Computed values

According to DFT-PBEsol, Cd4SeS3 (space group #38) has a ΔE_mix vs. P42/mnm CdSe and P42/mnm CdS of 4.617 meV per atom. At the MACE-MPA-0 (machine-learned potential) level, Cd2SeS (space group #65) shows a ΔE_mix vs. P42/mnm CdSe and P42/mnm CdS of 0.668 meV per atom.